Calculated properties

We ran r2SCAN on HfRhBi [F4̄3m, no. 216] and found that its mean vibrational wavenumber of the Hf sublattice is 120 1/cm, its mean vibrational wavenumber of the Rh sublattice is 165 1/cm and its mean vibrational wavenumber of the Bi sublattice is 114 1/cm.
When ZnCoF₆ [R3̄, no. 148] (at 300 K) is calculated with r²SCAN+U, the wavenumber below which vibrational modes carry 50% of the heat current is 60 1/cm and the wavenumber below which vibrational modes carry 90% of the heat current is 130 1/cm.
When hole carriers in K₂Al₂O₃F₂ [C2/m, no. 12] is calculated with r²SCAN+SOC, the thermopower at 300 K for a doping level of 1e+18 cm⁻³ is 677 μV/K, the thermopower at 300 K for a doping level of 1e+19 cm⁻³ is 478 μV/K, the thermopower at 300 K for a doping level of 1e+20 cm⁻³ is 281 μV/K and the thermopower at 300 K for a doping level of 1e+21 cm⁻³ is 92 μV/K.
When K₂ZnSb(SH)S₃ [P1̄, no. 2] is calculated with r2SCAN, the average volume per atom is 25 Å³/atom.